Computed values

* MgZnSe2 (#26): DFT (LDA) mean electron mass 0.14 m_e
* KNaAgI3 (#25): PBE+D3 mean electron mass 0.27 m_e
* SnGeBi4Se8, freestanding sheet: GLLB-SC mean electron mass 0.14 m_e
* Ga2AlSb3 (#156): GLLB-SC mean electron mass 0.04 m_e
* In2Al3AsSb4 (#44): DFT-PBE mean electron mass 0.03 m_e
* CaCdHg6S8 (#111), at 8 GPa: GLLB-SC mean electron mass 0.12 m_e
* MnSiO3 (R3c), at 2.5 GPa: DFT-PBEsol mean electron mass 2.91 m_e
* β-GaAlO3 (C2/m), +3% uniaxial strain along [010]: DFT-PBEsol mean electron mass 0.29 m_e
* CdSiP2 (I-42d): DFT-PBE mean electron mass 0.35 m_e
* KNaNiF4 (Fmm2), -0.5% biaxial strain in the (001) plane: DFT (r2SCAN) mean electron mass 5.16 m_e
* SrHfSe3 (#221): DFT-PBE (remark: doubtful: the gap is so narrow that the bands may be inverted) mean electron mass 0.19 m_e
* InAlO3 (Cm): DFT-PBEsol mean electron mass 0.26 m_e
* Au3AsS3 (#161): DFT-PBEsol mean electron mass 0.30 m_e
* Ga3PAs2 (#44): DFT (r2SCAN) mean electron mass 0.08 m_e
* wolframite NiWO4, +1.5% strain along [001], no Poisson relaxation: PBEsol+U mean electron mass 1.17 m_e
* CdZn3Te4 (#8), (001)-plane biaxial strain: -1.5%: GLLB-SC mean electron mass 0.11 m_e